Simulation summary

LDA predicts that a nanosheet of monoclinic CuSe$_2$Cl (P2$_1$/c) (3 layers) has a CBM effective mass of 1.11 m_e.
LDA predicts that monoclinic ordered AuInTe$_{1.75}$Se$_{0.25}$ (Cm) has a CBM effective mass of 0.24 m_e.
r2SCAN gives Na4LiSbO5 (Cm) a CBM effective mass of 0.40 m_e.
HSE06 predicts that tetragonal CsCdAs (P4/nmm) has a CBM effective mass of 0.24 m_e.